Computed values

Q: What does r2SCAN give for the tetragonal AlRh8 (110) surface in I4/mmm (22.7 Å thick layer)?
A: The mean nearest-neighbour (NN) spacing is 2.651 Å, the film thickness measured between the outermost atomic centers is 20.73 Å and the closest atom–atom distance is 2.599 Å.

Task: estimate the r2SCAN result for the monoclinic CoNb2Si2 (010) surface in C2/m (5.5 Å thick layer).
Answer: mean nearest-neighbour (NN) spacing 2.361 Å, film thickness measured between the outermost atomic centers 4.060 Å and closest atom–atom distance 2.117 Å

Task: estimate the r2SCAN result for the (110) surface of Ga2GeS in I-42d (11.9 Å film).
Answer: mean nearest-neighbour (NN) spacing 2.401 Å, film thickness measured between the outermost atomic centers 10.93 Å and closest atom–atom distance 2.349 Å

Q: What does r2SCAN give for the (100) surface of Hg3STe2 in Imm2 (6.7 Å film)?
A: The mean nearest-neighbour (NN) spacing is 2.621 Å, the film thickness measured between the outermost atomic centers is 5.018 Å and the closest atom–atom distance is 2.488 Å.

Q: What does HSE06 give for the (100) surface of Cu2GeSe3 in Cmc21 (17.5 Å film)?
A: The mean nearest-neighbour (NN) spacing is 2.367 Å, the film thickness measured between the outermost atomic centers is 15.86 Å and the closest atom–atom distance is 2.321 Å.

Task: estimate the r2SCAN result for the tetragonal CoRu3Sc4 (100) surface in I4/mmm (6.7 Å thick layer).
Answer: mean nearest-neighbour (NN) spacing 2.704 Å, film thickness measured between the outermost atomic centers 4.536 Å and closest atom–atom distance 2.675 Å

Q: What does HSE06+D3 give for a sheet of BiInTe3 in P21/m (1 layer)?
A: The mean nearest-neighbour (NN) spacing is 2.790 Å, the distance between the outermost atomic planes is 5.060 Å, the unit cell dimension a is 4.381 Å and the lattice parameter b is 11.65 Å.

Q: What does r2SCAN give for the trigonal Au2CoCuSn4 (11-20) surface in P3m1 (8.2 Å thick layer)?
A: The mean nearest-neighbour (NN) spacing is 2.601 Å, the film thickness measured between the outermost atomic centers is 6.554 Å and the closest atom–atom distance is 2.478 Å.

Task: estimate the HSE06 result for the orthorhombic Ag2Cl3Rb (010) surface in Immm (8.2 Å thick layer).
Answer: mean nearest-neighbour (NN) spacing 2.731 Å, film thickness measured between the outermost atomic centers 5.951 Å and closest atom–atom distance 2.562 Å

Q: What does HSE06 give for the (010) surface of In2MnNiO6 in P21/c (10.6 Å film)?
A: The mean nearest-neighbour (NN) spacing is 1.935 Å, the film thickness measured between the outermost atomic centers is 9.955 Å and the closest atom–atom distance is 1.773 Å.

Q: What does r2SCAN give for the trigonal AlPd4ZnZr2 (10-10) surface in P-3m1 (7.4 Å thick layer)?
A: The mean nearest-neighbour (NN) spacing is 2.570 Å, the film thickness measured between the outermost atomic centers is 6.035 Å and the closest atom–atom distance is 2.514 Å.

Task: estimate the r2SCAN result for the orthorhombic Ir5V (100) surface in Cmmm (7.6 Å thick layer).
Answer: mean nearest-neighbour (NN) spacing 2.561 Å, film thickness measured between the outermost atomic centers 5.583 Å and closest atom–atom distance 2.515 Å

Task: estimate the PBEsol result for the (311) surface of L12 MnNi3 in Pm-3m (4.2 Å film).
Answer: mean nearest-neighbour (NN) spacing 2.338 Å, film thickness measured between the outermost atomic centers 3.154 Å and closest atom–atom distance 2.318 Å

Task: estimate the r2SCAN result for the orthorhombic CCuN2 (100) surface in Cmcm (5.9 Å thick layer).
Answer: mean nearest-neighbour (NN) spacing 1.418 Å, film thickness measured between the outermost atomic centers 4.566 Å and closest atom–atom distance 1.225 Å

Task: estimate the PBEsol result for the (010) surface of HfCo6Zn5 in Cmmm (18.2 Å film).
Answer: mean nearest-neighbour (NN) spacing 2.451 Å, film thickness measured between the outermost atomic centers 16.44 Å and closest atom–atom distance 2.421 Å

Q: What does r2SCAN give for the orthorhombic Fe3N2 (001) surface in Pnma (5.5 Å thick layer)?
A: The mean nearest-neighbour (NN) spacing is 1.961 Å, the film thickness measured between the outermost atomic centers is 4.206 Å and the closest atom–atom distance is 1.862 Å.

Task: estimate the r2SCAN result for the tetragonal NbO4V (100) surface in P-421m (7.0 Å thick layer).
Answer: mean nearest-neighbour (NN) spacing 1.887 Å, film thickness measured between the outermost atomic centers 6.659 Å and closest atom–atom distance 1.846 Å

Q: What does r2SCAN give for the cubic AgMg2Y (110) surface in F-43m (12.4 Å thick layer)?
A: The mean nearest-neighbour (NN) spacing is 2.907 Å, the film thickness measured between the outermost atomic centers is 12.09 Å and the closest atom–atom distance is 2.808 Å.

Q: What does PBEsol give for a (001)-cut slab of MnNi2 (approximately 11 Å thick, {100} in cubic notation, with cobalt replacing the outermost manganese)?
A: The mean nearest-neighbour (NN) spacing is 2.428 Å, the distance between the outermost atomic planes is 8.815 Å and the substituent–host nearest-neighbor distance in the film is 2.413 Å.

Task: estimate the PBEsol result for the (001) surface of Y3Ni in Pnma (9.4 Å film).
Answer: mean nearest-neighbour (NN) spacing 2.622 Å, film thickness measured between the outermost atomic centers 7.259 Å and closest atom–atom distance 2.528 Å

Q: What does r2SCAN give for the (001) surface of KInGe2O6 in C2/c (10.9 Å film)?
A: The mean nearest-neighbour (NN) spacing is 1.871 Å, the film thickness measured between the outermost atomic centers is 9.415 Å and the closest atom–atom distance is 1.729 Å.

Q: What does r2SCAN give for the (010) surface of Ta3WMo in C2/m (6.8 Å film)?
A: The mean nearest-neighbour (NN) spacing is 2.699 Å, the film thickness measured between the outermost atomic centers is 4.524 Å and the closest atom–atom distance is 2.644 Å.

Task: estimate the HSE06 result for the tetragonal Ca4PbTe5 (100) surface in I4/mmm (9.0 Å thick layer).
Answer: mean nearest-neighbour (NN) spacing 3.067 Å, film thickness measured between the outermost atomic centers 7.296 Å and closest atom–atom distance 3.028 Å

Q: What does r2SCAN give for the (11-20) surface of Mg2Pd4In3 in P-3m1 (4.5 Å film)?
A: The mean nearest-neighbour (NN) spacing is 2.709 Å, the film thickness measured between the outermost atomic centers is 2.813 Å and the closest atom–atom distance is 2.671 Å.